Calculated properties

compound & space group & system & method & remark & result \\
\hline
WCo7 & Pmm2 & +1% biaxial strain in the (100) plane & DFT (PBE) & - & d_max from Co to its first coordination shell 2.663 angstrom; relative change in the (100) interplanar spacing -0.796 % \\
Cu3Au-type NiPt3 & - & - & DFT (PBE) & not the ground state & mean atomic volume 14.5 Å3/atom \\